Formula, System, Theory, Remark, Charge-state transition level (0/-1) referenced to the VBM [eV], Charge-state transition level (0/-1) under the CBM [eV]
amorphous hafnium-oxygen (33.3 at.% Hf and 66.7 at.% O), "Re_Hf, averaged over sites", HSE06, this method failed its lab check; a learned potential made the glass, 3.78, 1.84